{"compound": "CH₃C(O)₂CHC(CH₃)O* on Mo(321)", "method": "rev-vdW-DF2", "remark": "some starts fell apart, so it may be short-lived", "minimum bond length from adsorbed-species oxygen to surface molybdenum [Å]": 2.09, "maximum C–C bond distance in the adsorbate [Å]": 1.52, "maximum C-O bond length within the adsorbate [Å]": 1.46}
{"compound": "amorphous InGaZnO4", "system": "Zn atom (bonded to 5 O at 1.97 to 2.24 Å), defect-free, quenched sample 6", "method": "r²SCAN", "remark": "such values missed their lab check; a learned potential made the glass", "nuclear quadrupole coupling constant C_Q of ⁶⁷Zn [MHz]": 22.9, "ηQ": 0.30}
{"compound": "monoclinic HfO₂", "space_group": "P2₁/c, monoclinic", "system": "Sc–C defect pair (Sc_Hf–C_O), charge +3, at a 3-fold site of O, C1 symmetry, atom: the defect's C, with 2 O, 2 Hf and 1 Sc as neighbours", "method": "r²SCAN", "largest eigenvalue of the on-site force-constant matrix (all other atoms held fixed) [eV/Å²]": 49.3, "second-largest eigenvalue of the single-atom Hessian (all other atoms frozen) [eV/Å²]": 30.5, "self-force constant along the softest principal axis with the rest of the lattice frozen [eV/Å²]": 14.5}
{"compound": "amorphous Ga₂O₃", "system": "Ga atom (bonded to 4 O; 3.61 Å from the defect) at an O vacancy holding one H (charge -1; as H on metal; the missing O was bonded to 3 Ga; nearest metals Ga at 1.8 Å, Ga at 1.9 Å, Ga at 2.4 Å, Ga at 3.3 Å and Ga at 3.6 Å)", "method": "HSE06 on r2SCAN geometries", "remark": "such values missed their lab check; a learned potential made the glass; metals trap two of the electrons, and in HSE06 such forms are almost never as stable as charge +1", "⁷¹Ga QCC (C_Q) [MHz]": -22.3}
{"compound": "W", "space_group": "Im-3m", "system": "Co on W's site", "method": "r²SCAN", "remark": "not checked against measurements", "solution energy of Co relative to bulk Co [eV]": 0.95}
{"compound": "gaseous Zr(SMe)4", "system": "name: tetrakis(methanethiolato)zirconium", "method": "binary-encounter-Bethe (BEB) theory on Hartree-Fock orbitals with an ωB97M-V threshold", "remark": "not checked against measurements; Hartree-Fock's electronic state may differ from DFT's", "electron-impact total ionization cross section (TICS) at 10 eV [Å²]": 0.550, "electron-impact total ionization cross section (TICS) at 12 eV [Å²]": 2.59, "electron-impact total ionization cross section (TICS) at 15 eV [Å²]": 6.55, "electron-impact total ionization cross section (TICS) at 20 eV [Å²]": 13.4, "electron-impact total ionization cross section (TICS) at 30 eV [Å²]": 22.6, "electron-impact total ionization cross section (TICS) at 50 eV [Å²]": 29.4}
{"compound": "Sb segregated at the Σ9 (221)[11̄0] symmetric tilt grain boundary in fcc Cu", "system": "A = 0.77 nm² per solute", "method": "r²SCAN", "remark": "only its sign was checked against measurements", "Rice-Wang strengthening energy per solute atom (positive = strengthening, negative = embrittling), solute in its most stable site on either fracture surface [eV]": -1.85, "solute-induced change in work of separation, with the solute at its most stable site on either fracture surface [J/m2]": -0.39}
{"compound": "bare TiN(100)", "system": "MoCl5 adsorbed on a full inhibitor layer of aniline (bound by aniline → C6H6N* + ½ H2; 4.5 per nm²), less one molecule per cell,, 1.78 nm² cell, gas at 10 Pa", "method": "transition-state theory on optB88-vdW//r2SCAN+rVV10", "remark": "not checked against measurements; the adsorbed precursor is ionized, so this holds only at about one per cell; with estimated vibrations", "log₁₀ of the equilibrium fractional surface coverage of the undissociated molecule at 400 °C, reactions excluded": -3.2}
{"compound": "an intermediate of the gas-phase ligand exchange IrF6 + SiCl4 → IrClF5 + SiCl3F", "system": "quartet, whose only reacting bonds are the old Ir-F and the new Si-F", "method": "PW6B95-D3(BJ)//ωB97X-D3(BJ)", "remark": "not checked against measurements; strong spin-orbit coupling is left out", "relative enthalpy at 298 K (vs. separated reactants) [kJ/mol]": 46.3}
{"compound": "Si₀.₅Ge₀.₅(100) with coadsorbed OH (on every dimer Si) and H (on every dimer Ge) in an alternating-side pattern along the row", "system": "etch step (*Ge)(*GeH)(*Si)Si(OH) + HF(g) → (*Ge)(*GeH)SiF(OH) + *SiH (HF breaking the Si-Si back bond), Si site with initial bond lengths Si–O 1.66 Å, Si–Si 2.36 Å, Si–Ge 2.40 and 2.47 Å, cleavage of the 2.36 Å bond, 1.22 nm² surface cell", "method": "r2SCAN+rVV10", "remark": "one random arrangement of the alloy", "Si-F distance at the transition state (a bond that the reaction forms) [Å]": 2.14, "Si-H distance at the transition state (a bond that the reaction forms) [Å]": 1.68, "fluorine–hydrogen separation in the transition state for the bond that breaks [Å]": 1.36, "scissile Si–Si bond length in the transition-state geometry [Å]": 2.70, "lower bound on the wavenumber of the unstable (imaginary) mode at the TS [cm-1]": 771}
{"compound": "wurtzite-structure GaN containing 16.7 at.% zinc and 16.7 at.% titanium relative to total cations", "system": "zero external stress, random alloy modelled by one Ga₃₂Zn₈Ti₈N₄₈ SQS", "method": "r2SCAN+rVV10", "volume per cation site [Å³]": 23.11, "c/a lattice parameter ratio": 1.615, "average internal parameter u": 0.3787}
{"compound": "fragmentation of gaseous Cu(OH)₂ into Cu(OH) and OH⁻ upon electron capture", "method": "CCSD(T)//ωB97X-D3(BJ)", "remark": "not checked against measurements", "thermochemical threshold Eth(0 K) [eV]": 1.15}
{"compound": "Pca2₁ HfO₂ with 6.25% Ca on cation sites, compensated by vacancies on 3.12% of O sites", "system": "(001) thin film under -2% biaxial strain, one quasirandom Hf₃₀Ca₂O₆₂ supercell", "method": "LDA", "remark": "not checked against measurements", "cell length a [Å]": 5.086, "unit-cell parameter b [Å]": 4.881, "unit-cell parameter c [Å]": 5.112}
{"compound": "Al₃Ni₂", "space_group": "P3̄m1, trigonal", "system": "Al-rich by 0.2 at.%", "method": "RPBE + dilute-defect thermodynamics", "remark": "the same calculation in r2SCAN missed its lab check on diffusion in compounds", "c-axis effective activation energy for diffusion mediated by Al vacancies at 300 °C, E_f + Em [eV]": 3.70, "c-axis effective activation energy for diffusion mediated by Ni vacancies at 300 °C, E_f + Em [eV]": 2.79}
{"compound": "near-interfacial V_O in an amorphous Al₂O₃/SiO₂ bilayer, both layers amorphous", "system": "2.6 Å into the amorphous Al2O3 from interface 1, total charge +1, reaction: H in the O vacancy → the vacancy + H on a nearby anion", "method": "r2SCAN + harmonic transition-state theory", "remark": "one path at one site in one model; the products have a lower arrangement; only H's modes are counted; no tunnelling; not checked against measurements", "reverse H/D kinetic isotope effect at 125 °C": 3.7, "reverse H/D kinetic isotope effect at 400 °C": 2.3}
{"compound": "the gas-phase reaction CuCl(PEt3) → CuCl + PEt3", "method": "PBE0-D3(BJ)", "d_reactant(Cu-P), leaving ligand [Å]": 2.146, "Σ(Wiberg-Mayer bond orders) to the leaving ligand": 0.52, "relaxed force constant of the breaking bond [N/m]": 168, "QTAIM charge of the leaving ligand in the reactant [e]": 0.29, "vertical electronic dissociation energy (unrelaxed fragments) [kJ/mol]": 246}
{"compound": "a single Ru adatom on bare wurtzite ZnO(10-10)", "system": "unreacted with the surface", "method": "r2SCAN+rVV10", "remark": "this method missed its lab check; rests on an intact structure that is metastable against reacting with the surface", "energy gain on adsorption of an isolated atom, E(slab) + E(free atom) − E(adatom/slab) [eV]": 2.35}
{"compound": "gaseous Ru(CO)3(OH2)⁺", "system": "doublet, cation of: aquatricarbonylruthenium", "method": "ωB97X-D3(BJ)", "largest C–Ru–O bond angle [degrees]": 180}
{"compound": "SiH₂CH₃(ads) → CH₃(ads) + SiH₂(ads) on NbSi₂(101̄2) with Si termination", "method": "rev-vdW-DF2", "remark": "this method missed its lab check", "Ea from the adsorbed reactant [eV]": 1.13}
{"compound": "clean Si(001)-(2×1) surface", "system": "band of the O-H stretch of OH bonded to Si (one mode per cell) at the reacting site after the step H2O(g) → OH* + H* (at the two atoms of one dimer (bare Si and bare Si)), A_cell = 2.4 nm²", "method": "rev-vdW-DF2", "remark": "the product may have lower forms", "wave number (harmonic) [cm-1]": 3661}
{"compound": "reaction CH₂NCH₂* → CH₂N* + CH₂* on Si-terminated PtSi(011) (axes b < a < c)", "method": "rev-vdW-DF2", "C–N distance in the transition state, breaking bond [Å]": 2.25, "ν‡ (magnitude of the imaginary frequency, fixed slab) [cm-1]": 299, "transition-state net Bader charge of the adsorbate [e]": -1.19, "ZPE correction to the forward barrier [eV]": -0.12}
{"compound": "gas-phase dissociation SiMe2(nPr) → SiMe2 + nPr", "method": "r2SCAN-D4//ωB97X-D3(BJ)", "remark": "not checked against measurements", "BDE(0 K) [eV]": 2.61}
{"compound": "gas-phase reaction ZnBr2 + H2O → ZnBr(OH) + HBr", "method": "CCSD(T)//ωB97M-V", "remark": "not checked against measurements; the saddle lies below the separated products; the barrier from the reactants' complex may be much higher", "HTS − ΣH(separated reactants) at 298 K, one step [kJ/mol]": 68.7}
{"compound": "alpha-Al₂O₃", "system": "Sb-for-Al substitution, charge -3, spin 1/2, about C1 symmetry, nucleus: O with 3 Al at 1.78 to 1.86 Å and 1 Sb at 2.34 Å, 2.34 Å from the atom with the most spin", "method": "r2SCAN on HSE06 geometries", "remark": "this charge is never the stable one; in a test radical the isotropic part was over 25% off the all-electron value", "¹⁷O Fermi contact term [MHz]": -118, "¹⁷O anisotropic HFCC A_aniso (A∥ = A_iso + 2A_aniso) [MHz]": -16.0}